GGA-PBEsol predicts that Ga2CuLaIn (space group I-4m2) has a room-temperature resistivity of 20 μΩ-cm.
r2SCAN meta-GGA predicts that SrBaO4 (space group Cmmm) (-1% (100) biaxial strain) (remark: doubtful: two programs disagree under PBEsol) has an εs of 19.
r2SCAN meta-GGA predicts that Ti3Ca2O8 (space group C2/m) (at 15 gigapascals) (remark: without LO-TO splitting) has a highest-frequency Γ mode without LO–TO splitting of 759 cm⁻¹.
GGA-PBEsol predicts that MgZn2SeTe2 (space group P3m1) (+3.6% uniaxial strain along [0001], other dimensions held) has a calculated energy band gap of 0.4 eV.
rev-vdW-DF2 gives HfBa2O4 (space group I4/mmm) a cell volume per atom of 17 Å3/atom.
HISS+SOC gives Ir3PtGe2Si2 (space group Amm2) a calculated energy band gap of 0.0 eV.
EAM (force field) predicts that Ta7Mo (space group P4/mmm) has an elastic stiffness coefficient c44 of 88.43 GPa, a VRH Poisson's ratio of 0.339, a vL (polycrystal) of 4.276 km s⁻¹, a transverse sound velocity vt of the polycrystalline aggregate of 2.111 km s⁻¹ and a ΘD (elastic) of 271.0 K.
HSE12+SOC predicts that ScS (space group P-6m2) (lattice fixed to that of ScSe) has a N(E) within ~0.2 eV of EF of 1.107 states/eV per atom and a ⟨vF⟩ of 2.916 10⁵ m/s.
GGA-PBEsol gives Lu3YBa4O10 (space group C2) a compression modulus of 95 GPa.
PET-OMAD-S (machine-learned potential) gives CrVO4-type GaPO4 (remark: without LO-TO splitting) a highest-frequency Γ mode without LO–TO splitting of 1135 cm⁻¹.
GGA-PBEsol gives Zn5Se3STe (space group Cm) a harmonic mean of the directional hole effective masses of 0.416 m_0, a Hill shear modulus of 28.72 GPa, a polycrystalline Young's modulus (Hill) of 74.88 GPa, a highest phonon frequency at q = 0 for the cell used in the calculation of 307.5 cm⁻¹, a mixing energy relative to Zn5Se4Te and Zn5S4Te in the Imm2 structure of 2.963 meV per atom and a VRH Poisson's ratio of 0.304.
GGA-PBEsol gives ScZnIn (space group F-43m) an elastic stiffness coefficient c44 of 46.97 GPa, a direction-averaged Drude plasma frequency of 2.083 eV, a direction-averaged ρλ of 45.21 10⁻¹⁶ Ω m², a VRH Poisson's ratio of 0.248, a vL (polycrystal) of 4.749 km s⁻¹ and a transverse sound velocity vt of the polycrystalline aggregate of 2.750 km s⁻¹.
HSE06+BSE gives Ba3V2O8 (space group R-3m) (-1.5% uniaxial strain along [1-100]) (remark: doubtful: the result may have an error that comes from the set-up or the analysis) a photon energy of the first optically allowed exciton resonance of 4.037 eV.
GGA-PBEsol gives MgSi2 (space group R-3m) a volumetric mass density of 2.345 g/cc, a mean distance to the closest neighbouring atom of 2.533 Å, a lattice parameter a of 3.714 Å, a cell length c of 14.31 Å and an avg. NN distance at the Si site (7 neighbors) of 2.652 Å.
HSE06 hybrid DFT gives Na2H2ClF3 (space group Pm) (+4.5% biaxial strain in the (001) plane, other dimensions held) (remark: without LO-TO splitting) a highest-frequency Γ mode without LO–TO splitting of 2619 cm⁻¹.
BEEF-vdW gives MoTiSSe3 (space group P3m1) a N(E) within ~0.2 eV of EF of 0.337 states/eV per atom.
GGA-PBEsol gives RbAsS2 (space group Cc) a Hill shear modulus of 3.99 GPa, a polycrystalline Young's modulus (Hill) of 10.73 GPa, a VRH Poisson's ratio of 0.345, a vL (polycrystal) of 2.385 km s⁻¹ and a transverse sound velocity vt of the polycrystalline aggregate of 1.159 km s⁻¹.
optB88-vdW predicts that MnZnSn (space group P4/nmm) (remark: not the ground state) has a magnetic moment of 0.9 μB per atom.
GGA-PBEsol gives AlGa3N2P2 (space group P3m1) (-0.75% [11-20] uniaxial strain) a lattice parameter a of 3.504 Å, a cell length c of 11.67 Å, a volumetric mass density of 4.388 g/cc, a mean distance to the closest neighbouring atom of 2.046 Å, a minimum first-shell distance around P of 2.253 Å and a longest P bond length in the first coordination shell of 2.351 Å.
DFT-LDA gives Cu2ZrP2 (space group P-3m1) (on the lattice of Cu2ZrAs2) a lowest optical phonon frequency at Γ (imaginary shown as negative) of 87.49 cm⁻¹.
rVV10 predicts that Ga2TeS4 (space group C2/m) has a compression modulus of 22 GPa.
PET-OMat-S (machine-learned potential) predicts that HgZn3Se2STe (space group Pm) has a transverse sound velocity vt of the polycrystalline aggregate of 1.943 km s⁻¹ and a ΘD (elastic) of 218.7 K.
HSE06 hybrid DFT predicts that NbTaTi (space group I4mm) (remark: without LO-TO splitting) has a highest-frequency Γ mode without LO–TO splitting of 204 cm⁻¹.
r2SCAN meta-GGA gives Y2Au2Zn (space group Cmmm) a lowest optical phonon frequency at Γ (imaginary shown as negative) of 56.38 cm⁻¹.
r2SCAN meta-GGA predicts that PbSi4C4Sn (space group P3m1) has a cell volume per atom of 15 Å3/atom.
B1WC predicts that Mg2SeTe (space group P3m1) (biaxially strained by -1.5% in the (0001) plane, cell otherwise fixed) has a calculated energy band gap of 2.6 eV.
MACE-MPA-0 (machine-learned potential) predicts that LaAg5 (space group F-43m) has a lowest optical phonon frequency at Γ (imaginary shown as negative) of 49.02 cm⁻¹.
BEEF-vdW predicts that wolframite-type VInO4 has a calculated energy band gap of 1.6 eV.
SevenNet-l3i5 (machine-learned potential) gives CdHgSTe (space group P3m1) a highest phonon frequency at q = 0 for the cell used in the calculation of 222.1 cm⁻¹.
HISS+SOC gives BaRa3O4 (space group Cmmm) a lowest optical phonon frequency at Γ (imaginary shown as negative) of 46.21 cm⁻¹.
r2SCAN meta-GGA predicts that Na4Au2PSb (space group Amm2) has a lowest optical phonon frequency at Γ (imaginary shown as negative) of 41.44 cm⁻¹.
MACE-MPA-0 (machine-learned potential) gives SrBaKO6I (space group R3) (remark: without LO-TO splitting) a highest-frequency Γ mode without LO–TO splitting of 636 cm⁻¹.